We ran revPBE on ordered Zr₀.₅Ti₀.₅N (100) [Pmmn] (7.7 Å slab) and found that its vacuum work function is 2.70 eV.

When the (10-10) surface of Mg2CdZn3O6 [P31m] (14.9 Å film) is calculated with HSE06@PBE, the calculated minimum vertical band gap is 3.139 eV.